First-principles data

β-Ga2O3 [C2/m, #12], point defect Ca_Ga, Ga site, CN = 6 (O), d_avg = 2.00 Å, M = 1 μB (q = 0), 0 μB (q = -1) / DFT-r2SCAN (remark: this method missed its lab check) / acceptor ionization energy (0/−) 0.19 eV / (0/−) charge transition level below the CBM 2.83 eV
Si2CN4 [Aea2], Y on C's site / G0W0 from r2SCAN + r2SCAN relaxation energies (remark: a charge may not be stable; less sure for a partly filled d or f shell; the host's gap may be too narrow; not converged with the cell's size; not checked against measurements) / (2+/+) charge transition level above the VBM 2.33 eV / (+/0) charge transition level above the VBM 2.66 eV